Cl substituting for Co at the coincidence interface of Si-terminated CoSi2(111) with β-Si3N4(0001), lowest-energy site, one solute atom per 0.49 nm², 4:1 surface unit cell match, twist angle 0°, Si3N4 strain -1.2% and -1.2% by DFT (r2SCAN) (remark: an idealized interface, with no sites tried inside the Si3N4) → shortest Cl-Si distance from the solute 2.27 Å, shortest Cl-N distance from the solute 2.75 Å, Bader charge of the Cl solute -0.83 e, Voronoi volume of the Cl solute 16.3 Å³
chlorine substituting for nickel at the Σ5 (210)[001] symmetric tilt grain boundary in fluorite NiSi2, solute at its minimum-energy site, area per solute 1.30 nm² by DFT (r2SCAN) → shortest Cl-Si distance from the solute 2.07 Å, Bader charge of the Cl solute -0.86 e, Voronoi volume of the Cl solute 19.5 Å³